| compound | case | functional | remark | result |
|---|---|---|---|---|
| interstitial N atom beneath the NiSi$_2$(111) surface with Si termination | N: 2.0 at./nm², strongest-binding site 2.58–5.16 Å deep | rev-vdW-DF2 | this method missed its lab check on pure metals; a whole plane shifted sideways, so it may depend on the slab's size | incorporation energy of N with μ_N = E(NH$_3$) − 3/2 E(H$_2$) (gas-phase molecules, negative when exothermic) 2.06 eV; energy referenced to nitrogen adsorbed on the surface 0.65 eV |
| Rh(110) with subsurface interstitial P | P: 1.6 at./nm², strongest-binding site 2.15–4.3 Å deep | r2SCAN+rVV10 on rescaled rev-vdW-DF2 geometries | the same calculation in rev-vdW-DF2 missed its lab check on pure metals; metastable, as a structure with a displaced host atom lies lower | incorporation energy of P with μ_P = E(PH$_3$) − 3/2 E(H$_2$) (gas-phase molecules, negative when exothermic) 0.86 eV; energy referenced to phosphorus adsorbed on the surface 3.65 eV |
| Mo(110) with subsurface interstitial B | B: 1.8 at./nm², strongest-binding site 2.15–4.3 Å deep | r2SCAN+rVV10 on rescaled rev-vdW-DF2 geometries | the same calculation in rev-vdW-DF2 missed its lab check on pure metals | incorporation energy of B with μ_B = E(BH$_3$) − 3/2 E(H$_2$) (gas-phase molecules, negative when exothermic) 0.59 eV; energy referenced to boron adsorbed on the surface 1.59 eV |
| subsurface interstitial N under the Si-terminated tetragonal MoSi2(112) surface | 1.2 N atoms/nm², most stable site 2.15 to 4.3 Å deep | BEEF-vdW on rescaled rev-vdW-DF2 geometries | the same calculation in rev-vdW-DF2 missed its lab check on pure metals | incorporation energy of N with μ_N = E(NH$_3$) − 3/2 E(H$_2$) (gas-phase molecules, negative when exothermic) 2.99 eV; energy referenced to nitrogen adsorbed on the surface 3.00 eV |
| subsurface interstitial P under the Ru(0001) surface | 1.7 P atoms/nm², most stable site 2.15 to 4.3 Å deep | BEEF-vdW on rescaled rev-vdW-DF2 geometries | the same calculation in rev-vdW-DF2 missed its lab check on pure metals | incorporation energy of P with μ_P = E(PH$_3$) − 3/2 E(H$_2$) (gas-phase molecules, negative when exothermic) 3.11 eV; energy referenced to phosphorus adsorbed on the surface 5.16 eV |
| subsurface N interstitial in Al$_3$Sc(111) (Al/Sc termination) | N areal density 1.1 nm⁻², energetically preferred site in the top 2.15 Å of the solid | BEEF-vdW on rescaled rev-vdW-DF2 geometries | the same calculation in rev-vdW-DF2 missed its lab check on pure metals | incorporation energy of N with μ_N = E(NH$_3$) − 3/2 E(H$_2$) (gas-phase molecules, negative when exothermic) -0.21 eV; energy referenced to nitrogen adsorbed on the surface 0.11 eV |
| Ta(110) with subsurface interstitial B | B areal density 1.6 nm⁻², energetically preferred site in the top 2.15 Å of the solid | RPBE on rescaled rev-vdW-DF2 geometries | the same calculation in rev-vdW-DF2 missed its lab check on pure metals | incorporation energy of B with μ_B = E(BH$_3$) − 3/2 E(H$_2$) (gas-phase molecules, negative when exothermic) -1.01 eV; energy referenced to boron adsorbed on the surface -0.03 eV |